Computed values

- Pt diffusion along the coincidence-site-lattice interface between Cu(111) and β-Si3N4(0001), domain-matched at 9:1 surface unit cells, 0° twist, Si3N4 carrying strains of -0.3% and -0.3%: DFT (r2SCAN) (remark: this method missed its lab check; an idealized interface) Pt–V pair migration energy along [-101] (Cu sites) 1.35 eV, Pt–V pair migration energy along [1-21] (Cu sites) 1.35 eV